Crystal  Space group  System  Theory  Remark  Hole effective mass (harmonic mean over directions) [m_0]
antimony oxysulfide  C2/m  2D form, 1-layer  optB88-vdW  doubtful  2.194
SnZnS2  R3m  2D form, 4-layer-thick film  LDA  doubtful: the gap is so narrow that the bands may be inverted  1.794